Simulation summary

underdense amorphous InGaZnO₄ of density 5.24 g/cm³, O atom (bonded to 2 In and 1 Zn; 3.65 Å from the defect) at an O vacancy (charge 0; the missing O was bonded to 1 In, 1 Ga and 1 Zn; nearest metals Zn at 1.7 Å, In at 1.7 Å, Ga at 2.8 Å, In at 3.1 Å and Ga at 3.3 Å)
functional: r2SCAN meta-GGA
remark: not checked against measurements; a learned potential made the glass; with the core hole its sign may differ
initial-state O 1s binding-energy shift (relative to its element's mean in the defect-free film): 0.20 eV
initial-state O 1s binding-energy shift (relative to the same atom without the defect): 0.01 eV